Simulation summary

| formula | space group | system | functional | remark | formation energy [eV] |
|---|---|---|---|---|---|
| ZrNa3F8 | Cmcm | neutral vacant Na site (Va_Na) (site 2 of 2), supercell size: 24 atoms, reference: pure elements | SevenNet-l3i5 (machine-learned potential) | - | 5.95 |
| Zr3HfO8 | Amm2 | neutral vacant O site (Va_O) (site 1 of 6), supercell size: 24 atoms, reference: pure elements | MACE-MPA-0 (machine-learned potential) | - | 5.70 |
| Sn3ZnO4 | Pmm2 | neutral O vacancy (next to 4 Sn), 32-atom cell, from the pure elements | PBEsol+D3 | doubtful: it includes the strain energy of another functional's geometry | 4.26 |
| barium disulfide | C2/c | neutral vacant Ba site (Va_Ba), Ba-rich environment, 24 atoms per supercell | PBE+D4 | doubtful: it includes the strain energy of another functional's geometry | 6.37 |
| Bi5SbSeTe8 | - | neutral antisite Bi on the Te sublattice (Bi_Te) (site 2 of 8) in a sheet, supercell size: 30 atoms, reference: pure elements | r2SCAN+D4 | doubtful: it includes the strain energy of another functional's geometry | 1.12 |
| La5Sb3 | P63/mcm | neutral Sb vacancy, 32-atom cell, Sb-rich | PET-OMAD-S (machine-learned potential) | - | 2.96 |
| Zr2CN | P-3m1 | neutral vacant Zr site (Va_Zr) (next to 3 C and 3 N), supercell size: 36 atoms, reference: pure elements | DFT-LDA | doubtful: it includes the strain energy of another functional's geometry | 6.90 |
| Hf3As2S3 | P-62m | neutral vacant Hf site (Va_Hf), supercell size: 24 atoms, reference: pure elements | MACE-MPA-0 (machine-learned potential) | - | 4.23 |
| PtSnSe4 | P-3m1 | neutral antisite Sn on the Se sublattice (Sn_Se) (next to 3 Pt), supercell size: 24 atoms, reference: pure elements | PET-MAD-S 1.6 (machine-learned potential) | doubtful: it includes the strain energy of another functional's geometry | 0.74 |
| α-aluminium oxide | R-3c | neutral vacant Al site (Va_Al), O-rich environment, 40 atoms per supercell | DFT (PBEsol) | - | 4.40 |
| hafnium germanate | C2/c | neutral vacant Hf site (Va_Hf), supercell size: 24 atoms, reference: pure elements | DFT (r2SCAN) | - | 16.99 |
| Al6Cu2Ru | P-3m1 | neutral antisite Al on the Ru sublattice (Al_Ru), supercell size: 36 atoms, reference: pure elements | DFT (PBEsol) | - | 1.10 |
| AlGaIn5N7 | R3m | neutral antisite Al on the In sublattice (Al_In) (site 3 of 5), supercell size: 42 atoms, reference: pure elements | DFT (r2SCAN) | - | -3.00 |
| HgMgS2 | R3m | neutral antisite Mg on the Hg sublattice (Mg_Hg), supercell size: 28 atoms, reference: pure elements | DFT (r2SCAN) | doubtful: it includes the strain energy of another functional's geometry | -2.90 |
| stishovite (silicon dioxide) | P42/mnm | neutral vacant Si site (Va_Si), Si-rich environment, 24 atoms per supercell | PET-OMat-S (machine-learned potential) | - | 13.65 |
| Mo2S3Te | P3m1 | neutral S vacancy (site 2 of 3), 24-atom cell, from the pure elements | PET-OMat-S (machine-learned potential) | doubtful: it includes the strain energy of another functional's geometry | 3.02 |
| PbGeSi14 | P-42m | neutral Cu interstitial, 32-atom cell, from the pure elements | DFT (PBEsol) | - | 1.17 |
| CdI2-type tin(IV) selenide | - | neutral Cu interstitial (Cu_i), Se-rich environment, 27 atoms per supercell | DFT-LDA | - | 0.29 |
| BaTiSi3O9 | P-6c2 | neutral O vacancy (2-fold site), 28-atom cell, from the pure elements | DFT (PBE) | doubtful | 5.52 |
| Al7GaN6P2 | P1 | neutral Al self-interstitial (Al_i), supercell size: 32 atoms, reference: pure elements | DFT (r2SCAN) | doubtful: it includes the strain energy of another functional's geometry | 3.10 |
| TaTiSi4 | Amm2 | neutral antisite Ta on the Ti sublattice (Ta_Ti), supercell size: 30 atoms, reference: pure elements | DFT (r2SCAN) | - | 0.99 |
| alpha-GeTe | R3m | neutral Te-on-Ge antisite, under +1.6% of biaxial strain in the (0001) plane, 32-atom cell, Ge-rich | vdW-DF | doubtful: it includes the strain energy of another functional's geometry | 1.33 |
| In4PAs3 | P3m1 | neutral As vacancy (site 2 of 3), 32-atom cell, from the pure elements | MACE-MPA-0 (machine-learned potential) | - | 1.96 |
| Al4PAs2Sb | Pm | neutral As self-interstitial (As_i), supercell size: 32 atoms, reference: pure elements | PBEsol+D3 | doubtful: it includes the strain energy of another functional's geometry | 2.30 |
| Hf2GeSiO8 | I-4 | neutral O self-interstitial (O_i), supercell size: 24 atoms, reference: pure elements | MACE-MPA-0 (machine-learned potential) | - | 2.53 |
| ZrNbN2 | P-6m2 | neutral Zr vacancy, 36-atom cell, from the pure elements | DFT (PBE) | - | 1.73 |
| AgPS3 | C2/m | neutral vacant P site (Va_P), supercell size: 30 atoms, reference: pure elements | DFT (PBEsol) | - | 1.83 |
| GeSi5N8 | Pm | neutral N vacancy (site 6 of 8), 28-atom cell, from the pure elements | RPBE | doubtful: it includes the strain energy of another functional's geometry | 5.09 |
| Ti2ZrHf3N6 | P-1 | neutral vacant N site (Va_N) (next to 3 Hf, 1 Ti and 2 Zr), supercell size: 24 atoms, reference: pure elements | PET-OMAD-S (machine-learned potential) | - | 3.28 |
| Ge3Si | P3m1 | neutral vacant Ge site (Va_Ge) (next to 3 Ge and 1 Si), Ge-rich environment, 36 atoms per supercell | DFT (PBE) | - | 2.24 |
| Cd2HgZn2S5 | R3m | neutral Cd vacancy (site 2 of 2), 30-atom cell, from the pure elements | r2SCAN+rVV10 | doubtful: it includes the strain energy of another functional's geometry | 4.04 |
| Sc2AlN3 | C2/m | neutral Al-on-Sc antisite (site 1 of 2), 24-atom cell, from the pure elements | PET-MAD-S 1.6 (machine-learned potential) | - | 1.48 |